Computed values

Al2CoHf2Ir2Mn (space group P-4m2, no. 115) / r2SCAN / ρλ along the worst axis: 32.5 ×10⁻¹⁶ Ω m² / charge-current spin polarization Pj: 77 %